We ran DFT-LDA on Hf₂NiSi₂ (P4/mbm, no. 127) and found that its DOS near EF (about ±0.4 eV) is 0.400 states/eV per atom. We ran r²SCAN on a neutral vacancy on the La sublattice (V_La) (14-fold site) in La₅Ga₂Sn (I4/mcm, no. 140) (32 atoms/cell) and found that its DOS near EF (about ±0.4 eV) is 0.997 states/eV per atom. When Hf₄PtPd (P4/mmm, no. 123) is calculated with v2-sregTM, the DOS near EF (about ±0.4 eV) is 0.618 states/eV per atom. We ran r2SCAN+D3(BJ) on In₄SSe₂Te₃ (Cm, no. 8) and found that its DOS near EF (about ±0.4 eV) is 0.118 states/eV per atom. We ran SCAN+rVV10 on O-site F (F_O) in infinite-layer SrCuO₂ (on 1 of 16 sublattice sites) and found that its DOS near EF (about ±0.4 eV) is 0.165 states/eV per atom. When a neutral Ca vacancy (2-fold site) in Ca4Ir (Pm-3m) (40-atom cell) is calculated with HSE12s, the DOS near EF (about ±0.4 eV) is 0.530 states/eV per atom. We ran r2SCAN+SOC on Ga-site Sn (Sn_Ga) in Ir₃Ga₂Al (P4/mmm, no. 123) (on 1 of 8 sublattice sites) (remark: doubtful: the average over energy may be far from the value at the Fermi level itself, and can even change the other way) and found that its DOS near EF (about ±0.4 eV) is 0.260 states/eV per atom. When Ir7NiSn2Ge2 (Cm) is calculated with GGA-PBEsol, the DOS near EF (about ±0.4 eV) is 0.660 states/eV per atom and the mixing enthalpy with respect to C2/m Ir₇NiGe₄ and C2/m Ir₇NiSn₄ is 7.216 meV per atom. We ran GGA-PBEsol on Sb-site Bi (Bi_Sb) in La₂AsSb (R-3m, no. 166) (on 1 of 7 sublattice sites) and found that its DOS near EF (about ±0.4 eV) is 0.216 states/eV per atom. We ran HSE on Ga₅NAs₄ (Imm2, no. 44) and found that its DOS near EF (about ±0.4 eV) is 0.011 states/eV per atom. When a neutral Au-on-Ga antisite (Au_Ga) (site 2 of 3) in Ca₄AuGa₃ (Pmm2, no. 25) (32 atoms/cell) is calculated with r2SCAN+rVV10+SOC, the DOS near EF (about ±0.4 eV) is 0.639 states/eV per atom. We ran HSE on Ru₅Rh (C2/m, no. 12) and found that its DOS near EF (about ±0.4 eV) is 0.702 states/eV per atom. We ran MS1 on Ag substituting for Hf (8-fold site) in Hf5Ge3 (P63/mcm) (1 in 20) and found that its DOS near EF (about ±0.4 eV) is 0.512 states/eV per atom. When Ge-site Ga (Ga_Ge) (site 1 of 4) in Ge₄C (P-1, no. 2) (on 1 of 24 sublattice sites) is calculated with GFN1-xTB (tight binding), the DOS near EF (about ±0.4 eV) is 0.189 states/eV per atom. When Pt₅SnP (P4/mmm, no. 123) is calculated with r²SCAN, the DOS near EF (about ±0.4 eV) is 0.349 states/eV per atom. When Si-site Na (Na_Si) in hexagonal Ti₅Si₃ (on 1 of 12 sublattice sites) is calculated with GGA-PBEsol, the DOS near EF (about ±0.4 eV) is 0.816 states/eV per atom. When Mn3Ge (P63/mmc) is measured, the ordered moment is 2.4 μB (D0_19, for Mn, 77 K, composition Mn3.4Ge). We ran TPSS on D019 Mn₃Ge and found that its DOS near EF (about ±0.4 eV) is 0.925 states/eV per atom, its spin polarisation near the Fermi level is -19.89 % and its largest on-site spin moment is 3.071 Bohr magnetons. When Co-site Re (Re_Co) in CoPt₃ (Pm-3m, no. 221) (on 1 of 8 sublattice sites) is calculated with N12, the DOS near EF (about ±0.4 eV) is 1.327 states/eV per atom, the spin polarisation near the Fermi level is -37.81 %, the cell spin magnetic moment is 19.25 Bohr magnetons and the largest on-site spin moment is 1.887 Bohr magnetons. We ran r²SCAN on Au₁₆CdCu₁₁Zn₄ (C2/m, no. 12) (remark: doubtful) and found that its DOS near EF (about ±0.4 eV) is 0.297 states/eV per atom. When Au substituting for V in orthorhombic CaVO3 (Pnma) (1 in 8) is calculated with vdW-DF-cx, the DOS near EF (about ±0.4 eV) is 0.309 states/eV per atom. We ran BEEF-vdW on Zn-site Ga (Ga_Zn) in SrCa₂Zn₂ (P4/mbm, no. 127) (on 1 of 12 sublattice sites) and found that its DOS near EF (about ±0.4 eV) is 0.836 states/eV per atom. We ran HSE on WAlO₄ (Cmmm, no. 65) and found that its DOS near EF (about ±0.4 eV) is 0.062 states/eV per atom. When bcc Cr is calculated with r²SCAN, the DOS near EF (about ±0.4 eV) is 0.692 states/eV per atom. When a substitutional Nb dopant (Nb_Sn) in gray tin (Sn) (6.25% Nb doping) is calculated with vdW-DF3-opt1, the DOS near EF (about ±0.4 eV) is 0.439 states/eV per atom.